DFT results

4H-silicon carbide, Al–vacancy complex (Al_Si–V_C), 4H polytype, charge 0, spin 1/2, on the hexagonal site of C and the quasi-cubic site of Si, about Cs symmetry, nucleus: Si with 4 C at 1.88 to 1.89 Å, 6.27 Å from the atom with the most spin, mean of 2 alike / HSE06 (remark: the isotropic part lacks core polarization) / Si-29 contact hyperfine constant: -15.6 MHz / b(²⁹Si) (A∥ = a + 2b): -1.13 MHz
diamond cubic Si (Fd-3m), interstitial Fe, charge 0, spin 1, about Td symmetry, nucleus: Si with 4 Si at 2.34 to 2.36 Å, 4.74 Å from the atom with the most spin, mean of 4 alike / PBEsol on HSE06 geometries (remark: the isotropic part lacks core polarization) / Si-29 contact hyperfine constant: 4.00 MHz / b(²⁹Si) (A∥ = a + 2b): -0.42 MHz